{"compound": "CaHf₂N₂", "space_group": "#166", "method": "r²SCAN", "shear elastic modulus [GPa]": 49, "Young's modulus E [GPa]": 130}
{"compound": "C₂O₅F₂", "space_group": "#92", "method": "r²SCAN+rVV10", "shear elastic modulus [GPa]": 10, "Young's modulus E [GPa]": 25}
{"compound": "ordered Hf₀.₂₅Ti₀.₇₅O₂", "space_group": "#2", "method": "r²SCAN+rVV10", "shear elastic modulus [GPa]": 87, "Young's modulus E [GPa]": 224}
{"compound": "KSc₅Hf₂Se₁₂", "space_group": "#12", "method": "r²SCAN+rVV10", "shear elastic modulus [GPa]": 22, "Young's modulus E [GPa]": 53}
{"compound": "Mn₄Sb₂O₉", "space_group": "#2", "method": "r²SCAN+U", "shear elastic modulus [GPa]": 52, "Young's modulus E [GPa]": 140}
{"compound": "CaMnHfO₄", "space_group": "#26", "method": "r²SCAN+U", "shear elastic modulus [GPa]": 69, "Young's modulus E [GPa]": 179}
{"compound": "YAu₂", "space_group": "#139", "method": "r²SCAN", "shear elastic modulus [GPa]": 39, "Young's modulus E [GPa]": 105}
{"compound": "Ni₅Pt₆", "space_group": "#1", "method": "r²SCAN", "shear elastic modulus [GPa]": 80, "Young's modulus E [GPa]": 215}